PBEsol ΔSCF on r2SCAN+rVV10 geometries predicts that a surface Zn atom (bonded to 3 O, and to Cl of the adsorbate; 1.7 Å below the adsorbate-free surface's top heavy atom) beside intact adsorbed SiMe3Cl on bare amorphous InGaZnO4 (coverage 0.86 per nm²) (remark: its lab check passed, but had no case like this; one small patch, and a learned potential made the glass; at best metastable, as a reacted form is lower) has a core-level Zn 2p3/2 binding-energy shift (relative to the substrate's own line) of 0.50 eV.